1. CsRbTe (F-43m): r²SCAN average electron effective mass 0.33 m_e
2. monoclinic C2F6S (P21/m, monoclinic), external pressure of 4 GPa: LDA cell volume per atom 10.7 Å³/atom